First-principles data

## tetragonal HgAl$_{2}$S$_{4}$ in I-4
r2SCAN shifted to the HSE06 gap results
refractive index at 589 nm (E ⊥ c): 2.42
refractive index along the c axis at 589 nm: 2.35

## tetragonal ordered ZnSn$_{0.5}$Ge$_{0.5}$As$_{2}$ in I-4
r2SCAN shifted to the HSE06 gap results
refractive index at 589 nm (E ⊥ c): 4.44
refractive index along the c axis at 589 nm: 4.52

## alumotantite (AlTaO$_{4}$)
r2SCAN shifted to the HSE06 gap results
refractive index for 589 nm light polarised parallel to the a-axis: 2.15
b-axis refractive index at 589 nm: 2.07
refractive index along the c axis at 589 nm: 2.09

## monoclinic Ba$_{3}$Ce$_{2}$O$_{6}$ in C2/m
r2SCAN+U shifted to the HSE06 gap results
n(589 nm) for E ⊥ bc: 1.88
b-axis refractive index at 589 nm: 2.03
refractive index along the c axis at 589 nm: 2.07

## monoclinic NaHg$_{2}$AcF$_{8}$ in P2/m
r2SCAN shifted to the HSE06 gap results
refractive index at 589 nm in a direction 43° from the a axis: 1.61
b-axis refractive index at 589 nm: 1.63
refractive index at 44° from [001] at a wavelength of 589 nm: 1.64

## AgInGeO4 in I-4
r2SCAN shifted to the HSE06 gap results
refractive index at 589 nm (E ⊥ c): 1.90
refractive index along the c axis at 589 nm: 1.85

## rhombohedral RbAg$_{2}$SbCl$_{6}$ in R3
r2SCAN+rVV10 shifted to the HSE06 gap results
refractive index at 589 nm (E ⊥ c): 2.03
refractive index along the c axis at 589 nm: 1.98

## monoclinic C$_{10}$H$_{8}$ClN$_{3}$O$_{4}$ in P2$_{1}$
r2SCAN+rVV10 shifted to the HSE06 gap results
refractive index at 37° from [001] at a wavelength of 589 nm: 1.67
b-axis refractive index at 589 nm: 1.81
refractive index at 589 nm in a direction 44° from the a axis: 2.02

## Mo3Te2Se7Br10 in P-1
r2SCAN+rVV10 shifted to the HSE06 gap results
refractive index at 29° from [001] at a wavelength of 589 nm: 2.70
refractive index at 589 nm in a direction 47° from the a axis: 2.78
refractive index at 589 nm in a direction 46° from the a axis: 2.84

## orthorhombic AlSbO$_{4}$ in Pnc2
r2SCAN shifted to the HSE06 gap results
refractive index for 589 nm light polarised parallel to the a-axis: 1.93
b-axis refractive index at 589 nm: 1.88
refractive index along the c axis at 589 nm: 1.89

## triclinic C$_{26}$H$_{20}$N$_{6}$ in P-1
r2SCAN+rVV10 shifted to the HSE06 gap results
refractive index at 589 nm in a direction 6° from the a axis: 1.23
refractive index at 56° from [001] at a wavelength of 589 nm: 1.80
refractive index at 35° from [001] at a wavelength of 589 nm: 2.06

## rhombohedral Sr$_{3}$PrRhO$_{6}$ in R-3c
r2SCAN shifted to the HSE06 gap results
refractive index at 589 nm (E ⊥ c): 2.07
refractive index along the c axis at 589 nm: 2.20

## triclinic LaP$_{5}$O$_{14}$ in P1
r2SCAN shifted to the HSE06 gap results
refractive index at 52° from [001] at a wavelength of 589 nm: 1.57
refractive index at 38° from [001] at a wavelength of 589 nm: 1.58
refractive index at 589 nm in a direction 31° from the a axis: 1.59

## C9H11NOS in P-1
r2SCAN+rVV10 shifted to the HSE06 gap results
index of refraction at 589 nm along a principal axis tilted 23° from b: 1.62
refractive index at 589 nm in a direction 15° from the a axis: 1.85
refractive index at 40° from [001] at a wavelength of 589 nm: 2.07

## orthorhombic NpBr$_{3}$Cl in Pmma
r2SCAN+rVV10 shifted to the HSE06 gap results
refractive index for 589 nm light polarised parallel to the a-axis: 1.90
b-axis refractive index at 589 nm: 2.04
refractive index along the c axis at 589 nm: 2.12

## Cr(SO4)F in P-1
r2SCAN+U shifted to the HSE06 gap results
refractive index at 41° from [001] at a wavelength of 589 nm: 1.72
index of refraction at 589 nm along a principal axis tilted 17° from b: 1.75
refractive index at 589 nm in a direction 36° from the a axis: 1.78

## tetragonal TlPb$_{2}$BrF$_{4}$ in P4/mmm
r2SCAN shifted to the HSE06 gap + spin-orbit coupling results
refractive index at 589 nm (E ⊥ c): 2.10
refractive index along the c axis at 589 nm: 2.03

## TlNiSbCl6 in P312
r2SCAN+U+rVV10 shifted to the HSE06 gap results
refractive index at 589 nm (E ⊥ c): 2.08
refractive index along the c axis at 589 nm: 2.06

## monoclinic TlBiBr$_{4}$ in C2/c
r2SCAN+rVV10 shifted to the HSE06 gap results
refractive index at 7° from [001] at a wavelength of 589 nm: 2.26
n(589 nm) nearly ⊥ bc: 2.30
b-axis refractive index at 589 nm: 2.38

## triclinic C$_{26}$H$_{32}$Cl$_{4}$N$_{4}$O$_{2}$Pt in P-1
r2SCAN+rVV10 shifted to the HSE06 gap results
index of refraction at 589 nm along a principal axis tilted 47° from b: 1.69
refractive index at 589 nm in a direction 49° from the a axis: 1.86
refractive index at 21° from [001] at a wavelength of 589 nm: 1.94

## Cs2NbSeBr5 in I4mm
r2SCAN+rVV10 shifted to the HSE06 gap results
refractive index at 589 nm (E ⊥ c): 2.21
refractive index along the c axis at 589 nm: 2.48

## brownmillerite Ca$_{2}$Cr$_{2}$O$_{5}$
r2SCAN+U shifted to the HSE06 gap results
refractive index for 589 nm light polarised parallel to the a-axis: 2.34
b-axis refractive index at 589 nm: 2.02
refractive index along the c axis at 589 nm: 2.03

## monoclinic Ca$_{5}$As$_{4}$P$_{4}$ in C2/m
r2SCAN shifted to the HSE06 gap results
refractive index at 8° from [001] at a wavelength of 589 nm: 3.40
n(589 nm) nearly ⊥ bc: 3.65
b-axis refractive index at 589 nm: 3.67

## CoMnWO6 in P-31c
r2SCAN+U shifted to the HSE06 gap results
refractive index at 589 nm (E ⊥ c): 2.69
refractive index along the c axis at 589 nm: 2.46

## Rb2PtH4 in P42/mnm
r2SCAN shifted to the HSE06 gap + spin-orbit coupling results
refractive index at 589 nm (E ⊥ c): 1.79
refractive index along the c axis at 589 nm: 1.78

## rhombohedral Ba$_{2}$CePoO$_{6}$ in R-3
r2SCAN shifted to the HSE06 gap + spin-orbit coupling results
refractive index at 589 nm (E ⊥ c): 2.40
refractive index along the c axis at 589 nm: 2.37

## monoclinic SrPdIO$_{6}$ in C2
r2SCAN shifted to the HSE06 gap results
refractive index along the c axis at 589 nm: 1.94
index of refraction at 589 nm along a principal axis tilted 26° from b: 2.28
refractive index at 589 nm in a direction 26° from the a axis: 2.33

## orthorhombic DyTmAg$_{2}$Se$_{4}$ in Cmm2
r2SCAN shifted to the HSE06 gap results
refractive index for 589 nm light polarised parallel to the a-axis: 3.07
b-axis refractive index at 589 nm: 3.07
refractive index along the c axis at 589 nm: 3.03

## tetragonal Na$_{2}$BiSbSe$_{4}$ in I-4m2
r2SCAN+rVV10 shifted to the HSE06 gap results
refractive index at 589 nm (E ⊥ c): 3.56
refractive index along the c axis at 589 nm: 3.89

## MnVAsO6 in P-31c
r2SCAN+U shifted to the HSE06 gap results
refractive index at 589 nm (E ⊥ c): 3.10
refractive index along the c axis at 589 nm: 3.07

## tetragonal K$_{2}$NbF$_{6}$ in P4$_{2}$/mnm
r2SCAN shifted to the HSE06 gap results
refractive index at 589 nm (E ⊥ c): 1.42
refractive index along the c axis at 589 nm: 1.43

## C5H10N2O5 in C2/c
r2SCAN+rVV10 shifted to the HSE06 gap results
refractive index at 25° from [001] at a wavelength of 589 nm: 1.46
refractive index at 589 nm in a direction 24° from the a axis: 1.64
b-axis refractive index at 589 nm: 1.68